Within DFT (r2SCAN), CrB-type YGe (Cmcm, orthorhombic) is found to have a bulk modulus B of 85 GPa.